When an O atom (bonded to 1 Ga and 2 Zn; 3.94 Å from the defect) at an O vacancy (charge +2; the missing O was bonded to 1 Ga and 2 Zn; nearest metals Zn at 2.4 Å, Ga at 2.4 Å, Zn at 3.0 Å, Zn at 3.2 Å and Zn at 3.5 Å) in gallium zinc oxide (amorphous, 1 Ga per 2 Zn) is calculated with r²SCAN (remark: not checked against measurements; a learned potential made the glass; without the cell's charged background, about 0.2 eV higher per unit of positive charge; with the core hole its sign may differ), the initial-state O 1s binding-energy shift (relative to its element's mean in the defect-free film) is -0.73 eV and the initial-state O 1s binding-energy shift (relative to the same atom without the defect) is -0.27 eV.
We ran r²SCAN on an O atom (bonded to 2 Ga and 1 Zn; 1.67 Å from the defect) at interstitial H (charge +1; as a hydroxyl; nearest metals Ga at 2.4 Å, Ga at 2.5 Å, Ga at 2.6 Å, In at 2.8 Å and Zn at 2.8 Å) in amorphous multicomponent oxide with In, Ga and Zn cations in a mole ratio of 2:3:1 (remark: not checked against measurements; a learned potential made the glass; without the cell's charged background, about 0.2 eV higher per unit of positive charge; with the core hole its sign may differ) and found that its initial-state O 1s binding-energy shift (relative to its element's mean in the defect-free film) is 0.19 eV and its initial-state O 1s binding-energy shift (relative to the same atom without the defect) is 0.23 eV.
We ran r²SCAN on an O atom (bonded to 3 Ga; 3.03 Å from the defect) at interstitial H (charge -1; as a hydroxyl; nearest metals Zn at 2.5 Å, Ga at 2.5 Å, Ga at 2.6 Å, Ga at 2.6 Å and Ga at 2.8 Å) in gallium zinc oxide (amorphous, 5 Ga per 1 Zn) (remark: not checked against measurements; a learned potential made the glass; metals trap two of the electrons; without the cell's charged background, about 0.2 eV higher per unit of positive charge; with the core hole its sign may differ) and found that its initial-state O 1s binding-energy shift (relative to its element's mean in the defect-free film) is -0.76 eV and its initial-state O 1s binding-energy shift (relative to the same atom without the defect) is -0.69 eV.
We ran r²SCAN on an O atom (bonded to 3 Ga; 2.29 Å from the defect) at interstitial H (charge +1; as a hydroxyl; nearest metals Ga at 2.4 Å, Ga at 2.4 Å, Ga at 2.8 Å, Zn at 2.9 Å and Ga at 3.0 Å) in amorphous multicomponent oxide with In, Ga and Zn cations in a mole ratio of 1:4:1 (remark: not checked against measurements; a learned potential made the glass; without the cell's charged background, about 0.2 eV higher per unit of positive charge; with the core hole its sign may differ) and found that its initial-state O 1s binding-energy shift (relative to its element's mean in the defect-free film) is -0.28 eV and its initial-state O 1s binding-energy shift (relative to the same atom without the defect) is 0.07 eV.
When an O atom (bonded to 2 In and 1 Ga; 2.86 Å from the defect) at an O vacancy (charge +2; the missing O was bonded to 3 In and 1 Ga; nearest metals Ga at 2.2 Å, In at 2.3 Å, In at 2.8 Å and Ga at 3.9 Å) in amorphous multicomponent oxide with In, Ga and Zn cations in a mole ratio of 10:1:1 is calculated with r²SCAN (remark: not checked against measurements; a learned potential made the glass; includes a lasting rearrangement of the glass; without the cell's charged background, about 0.2 eV higher per unit of positive charge; with the core hole its sign may differ), the initial-state O 1s binding-energy shift (relative to its element's mean in the defect-free film) is 0.26 eV and the initial-state O 1s binding-energy shift (relative to the same atom without the defect) is 0.11 eV.
When an O atom (bonded to 4 Zn; 2.69 Å from the defect) at an O vacancy holding two H (charge 0; as two H on metals; the missing O was bonded to 4 Zn; nearest metals Zn at 1.7 Å, Zn at 2.0 Å, Zn at 2.5 Å, Zn at 3.1 Å and Zn at 3.4 Å) in indium zinc oxide (amorphous, 1 In per 3 Zn) is calculated with r²SCAN (remark: not checked against measurements; a learned potential made the glass; includes a lasting rearrangement of the glass; with the core hole its sign may differ), the initial-state O 1s binding-energy shift (relative to its element's mean in the defect-free film) is -0.11 eV and the initial-state O 1s binding-energy shift (relative to the same atom without the defect) is 0.08 eV.
When an O atom (bonded to 2 In and 2 Zn; to 3 In and 2 Zn without the defect; 2.83 Å from the defect) at an O vacancy with one H 2.8 Å away (charge -1; as H on metal; the missing O was bonded to 3 In; the metals nearest to the vacant site are In at 1.4 Å, Zn at 2.0 Å, Zn at 2.4 Å, In at 2.5 Å and Zn at 3.2 Å) in indium zinc oxide (amorphous, 2 In per 1 Zn) is calculated with r²SCAN (remark: not checked against measurements; a learned potential made the glass; the structure isn't a minimum in HSE06; it may ionize in a larger cell; metals trap two of the electrons, and in HSE06 such forms are almost never as stable as charge +1; without the cell's charged background, about 0.2 eV higher per unit of positive charge; with the core hole its sign may differ), the initial-state O 1s binding-energy shift (relative to its element's mean in the defect-free film) is -0.07 eV and the initial-state O 1s binding-energy shift (relative to the same atom without the defect) is -0.29 eV.
We ran r²SCAN on an O atom (bonded to 2 Ga and 1 Zn; 3.55 Å from the defect) at an O vacancy (charge +2; the missing O was bonded to 1 Ga and 3 Zn; nearest metals Ga at 2.1 Å, Zn at 2.7 Å, Zn at 2.8 Å, Zn at 2.9 Å and Ga at 3.2 Å) in amorphous Ga-Zn oxide (Ga:Zn = 1:1) (remark: not checked against measurements; a learned potential made the glass; includes a lasting rearrangement of the glass; without the cell's charged background, about 0.2 eV higher per unit of positive charge; with the core hole its sign may differ) and found that its initial-state O 1s binding-energy shift (relative to its element's mean in the defect-free film) is 0.09 eV and its initial-state O 1s binding-energy shift (relative to the same atom without the defect) is 0.01 eV.
When an O atom (bonded to 2 In and 1 Ga; 1.58 Å from the defect) at interstitial H (charge -1; as a hydroxyl; nearest metals Ga at 2.5 Å, Ga at 2.5 Å, In at 2.6 Å, In at 2.7 Å and In at 2.8 Å) in amorphous In-Ga-Zn oxide (In:Ga:Zn = 4:1:1) is calculated with r²SCAN (remark: not checked against measurements; a learned potential made the glass; the structure isn't a minimum in HSE06; metals trap two of the electrons, and in HSE06 such forms are almost never as stable as charge +1; without the cell's charged background, about 0.2 eV higher per unit of positive charge; with the core hole its sign may differ), the initial-state O 1s binding-energy shift (relative to its element's mean in the defect-free film) is 0.18 eV and the initial-state O 1s binding-energy shift (relative to the same atom without the defect) is 0.27 eV.
When an O atom (bonded to 1 In and 2 Ga; 3.52 Å from the defect) at interstitial H (charge +1; as a hydroxyl; nearest metals Ga at 2.3 Å, Ga at 2.5 Å, In at 2.8 Å, Ga at 2.8 Å and In at 3.3 Å) in indium gallium oxide (amorphous, 1 In per 5 Ga) is calculated with r²SCAN (remark: not checked against measurements; a learned potential made the glass; includes a lasting rearrangement of the glass; without the cell's charged background, about 0.2 eV higher per unit of positive charge; with the core hole its sign may differ), the initial-state O 1s binding-energy shift (relative to its element's mean in the defect-free film) is -0.22 eV and the initial-state O 1s binding-energy shift (relative to the same atom without the defect) is -0.20 eV.
When an O atom (bonded to 2 In and 2 Ga; 3.22 Å from the defect) at an O vacancy holding one H (charge +1; as H on metal; the missing O was bonded to 2 In and 1 Ga; nearest metals Ga at 1.9 Å, In at 2.3 Å, In at 2.6 Å, In at 3.2 Å and In at 3.4 Å) in indium gallium oxide (amorphous, 2 In per 1 Ga) is calculated with r²SCAN (remark: not checked against measurements; a learned potential made the glass; without the cell's charged background, about 0.2 eV higher per unit of positive charge; with the core hole its sign may differ), the initial-state O 1s binding-energy shift (relative to its element's mean in the defect-free film) is 0.44 eV and the initial-state O 1s binding-energy shift (relative to the same atom without the defect) is 0.05 eV.
We ran r²SCAN on an O atom (bonded to 1 In and 3 Zn; 2.92 Å from the defect) at an O vacancy with one H 2.9 Å away (charge -1; as H on metal; the missing O was bonded to 3 In; the metals nearest to the vacant site are In at 1.9 Å, In at 1.9 Å, In at 2.0 Å, Zn at 2.9 Å and Ga at 3.5 Å) in amorphous InGaZnO<sub>4</sub> generated with a cooling rate of 3 K/ps (remark: not checked against measurements; a learned potential made the glass; metals trap two of the electrons, and in HSE06 such forms are almost never as stable as charge +1; includes a lasting rearrangement of the glass; without the cell's charged background, about 0.2 eV higher per unit of positive charge; with the core hole its sign may differ) and found that its initial-state O 1s binding-energy shift (relative to its element's mean in the defect-free film) is -0.03 eV and its initial-state O 1s binding-energy shift (relative to the same atom without the defect) is 0.29 eV.
We ran r²SCAN on an O atom (bonded to 4 Ga; 2.93 Å from the defect) at interstitial H (charge -1; as a hydroxyl; nearest metals Ga at 2.4 Å, Ga at 2.6 Å, Ga at 2.8 Å, Ga at 2.8 Å and Ga at 2.9 Å) in amorphous Ga<sub>2</sub>O<sub>3</sub> (remark: not checked against measurements; a learned potential made the glass; metals trap two of the electrons; without the cell's charged background, about 0.2 eV higher per unit of positive charge; with the core hole its sign may differ) and found that its initial-state O 1s binding-energy shift (relative to its element's mean in the defect-free film) is 0.23 eV and its initial-state O 1s binding-energy shift (relative to the same atom without the defect) is 0.20 eV.
We ran r²SCAN on an O atom (bonded to 2 In and 2 Zn; 2.85 Å from the defect) at interstitial H (charge +1; as a hydroxyl; nearest metals Zn at 2.4 Å, Zn at 2.5 Å, In at 2.7 Å, In at 2.7 Å and Zn at 3.0 Å) in indium zinc oxide (amorphous, 1 In per 2 Zn) (remark: not checked against measurements; a learned potential made the glass; without the cell's charged background, about 0.2 eV higher per unit of positive charge; with the core hole its sign may differ) and found that its initial-state O 1s binding-energy shift (relative to its element's mean in the defect-free film) is -0.02 eV and its initial-state O 1s binding-energy shift (relative to the same atom without the defect) is 0.10 eV.
We ran r²SCAN on an O atom (bonded to 2 In and 2 Zn; 3.47 Å from the defect) at interstitial H (charge +1; as a hydroxyl; nearest metals Zn at 2.4 Å, Zn at 2.5 Å, Zn at 2.6 Å, Ga at 2.9 Å and Zn at 3.2 Å) in amorphous multicomponent oxide with In, Ga and Zn cations in a mole ratio of 2:1:3 (remark: not checked against measurements; a learned potential made the glass; includes a lasting rearrangement of the glass; without the cell's charged background, about 0.2 eV higher per unit of positive charge; with the core hole its sign may differ) and found that its initial-state O 1s binding-energy shift (relative to its element's mean in the defect-free film) is 0.06 eV and its initial-state O 1s binding-energy shift (relative to the same atom without the defect) is -0.04 eV.
When an O atom (neighbours Zn at 1.96 Å (which has 4 O), Zn at 1.97 Å (4 O), Zn at 2.02 Å (4 O), In at 2.15 Å (3 O); 3.09 Å from the defect) at an O vacancy holding one H (charge -1; as H on metal; the missing O was bonded to 2 In and 2 Zn; nearest metals Zn at 1.8 Å, Zn at 2.0 Å, In at 2.3 Å, In at 2.7 Å and Zn at 3.4 Å) in amorphous In-Zn oxide (In:Zn = 1:5) is calculated with r²SCAN (remark: not checked against measurements; a learned potential made the glass; it may ionize in a larger cell; metals trap two of the electrons, and in HSE06 such forms are almost never as stable as charge +1; without the cell's charged background, about 0.2 eV higher per unit of positive charge; with the core hole its sign may differ), the initial-state O 1s binding-energy shift (relative to its element's mean in the defect-free film) is -0.06 eV and the initial-state O 1s binding-energy shift (relative to the same atom without the defect) is -0.33 eV.
We ran r²SCAN on an O atom (bonded to 1 Ga and 3 Zn; 3.63 Å from the defect) at interstitial H (charge -1; as a hydroxyl; nearest metals Zn at 2.3 Å, Zn at 2.4 Å, Ga at 2.6 Å, Zn at 2.6 Å and In at 3.0 Å) in amorphous In-Ga-Zn oxide (In:Ga:Zn = 1:3:6) (remark: not checked against measurements; a learned potential made the glass; metals trap two of the electrons, and in HSE06 such forms are almost never as stable as charge +1; includes a lasting rearrangement of the glass; without the cell's charged background, about 0.2 eV higher per unit of positive charge; with the core hole its sign may differ) and found that its initial-state O 1s binding-energy shift (relative to its element's mean in the defect-free film) is -0.15 eV and its initial-state O 1s binding-energy shift (relative to the same atom without the defect) is 0.05 eV.
We ran r²SCAN on an O atom (bonded to 1 In and 2 Ga; 3.40 Å from the defect) at an O vacancy holding two H (charge +2; as one H on metal and a hydroxyl; the missing O was bonded to 3 Ga; nearest metals Ga at 1.8 Å, Ga at 2.3 Å, Ga at 2.7 Å, Ga at 3.0 Å and Ga at 3.0 Å) in indium gallium oxide (amorphous, 1 In per 2 Ga) (remark: not checked against measurements; a learned potential made the glass; without the cell's charged background, about 0.2 eV higher per unit of positive charge; with the core hole its sign may differ) and found that its initial-state O 1s binding-energy shift (relative to its element's mean in the defect-free film) is -0.22 eV and its initial-state O 1s binding-energy shift (relative to the same atom without the defect) is 0.20 eV.
When an O atom (bonded to 1 In, 1 Ga and 1 Zn; 3.74 Å from the defect) at an O vacancy (charge 0; the missing O was bonded to 1 In and 2 Ga; nearest metals Ga at 1.5 Å, Ga at 1.8 Å, In at 2.9 Å, In at 2.9 Å and Zn at 3.2 Å) in amorphous multicomponent oxide with In, Ga and Zn cations in a mole ratio of 1:2:1 is calculated with r²SCAN (remark: not checked against measurements; a learned potential made the glass; with the core hole its sign may differ), the initial-state O 1s binding-energy shift (relative to its element's mean in the defect-free film) is -0.15 eV and the initial-state O 1s binding-energy shift (relative to the same atom without the defect) is 0.04 eV.
When an O atom (bonded to 3 In and 1 Ga; to 2 In and 1 Ga without the defect; 2.78 Å from the defect) at an O vacancy holding one H (charge -1; as H on metal; the missing O was bonded to 2 In, 1 Ga and 1 Zn; nearest metals Ga at 1.6 Å, In at 2.1 Å, In at 2.2 Å, Zn at 2.9 Å and Zn at 3.0 Å) in amorphous multicomponent oxide with In, Ga and Zn cations in a mole ratio of 3:2:1 is calculated with r²SCAN (remark: not checked against measurements; a learned potential made the glass; it may ionize in a larger cell; metals trap two of the electrons, and in HSE06 such forms are almost never as stable as charge +1; without the cell's charged background, about 0.2 eV higher per unit of positive charge; with the core hole its sign may differ), the initial-state O 1s binding-energy shift (relative to its element's mean in the defect-free film) is -0.06 eV and the initial-state O 1s binding-energy shift (relative to the same atom without the defect) is -0.16 eV.
When an O atom (bonded to 3 In and 1 Ga; 3.28 Å from the defect) at interstitial H (charge -1; as a hydroxyl; nearest metals Ga at 2.5 Å, In at 2.7 Å, Ga at 2.7 Å, In at 2.9 Å and Ga at 3.1 Å) in amorphous multicomponent oxide with In, Ga and Zn cations in a mole ratio of 3:1:1 is calculated with r²SCAN (remark: not checked against measurements; a learned potential made the glass; it may ionize in a larger cell; metals trap two of the electrons, and in HSE06 such forms are almost never as stable as charge +1; includes a lasting rearrangement of the glass; without the cell's charged background, about 0.2 eV higher per unit of positive charge; with the core hole its sign may differ), the initial-state O 1s binding-energy shift (relative to its element's mean in the defect-free film) is -0.15 eV and the initial-state O 1s binding-energy shift (relative to the same atom without the defect) is 0.14 eV.
When an O atom (bonded to 2 Ga and 1 Zn; 3.59 Å from the defect) at an O vacancy (charge 0; the missing O was bonded to 2 Ga and 2 Zn; nearest metals Ga at 1.6 Å, Ga at 1.8 Å, Zn at 2.5 Å, Zn at 2.6 Å and Zn at 2.8 Å) in gallium zinc oxide (amorphous, 2 Ga per 1 Zn) is calculated with r²SCAN (remark: not checked against measurements; a learned potential made the glass; with the core hole its sign may differ), the initial-state O 1s binding-energy shift (relative to its element's mean in the defect-free film) is -0.30 eV and the initial-state O 1s binding-energy shift (relative to the same atom without the defect) is 0.11 eV.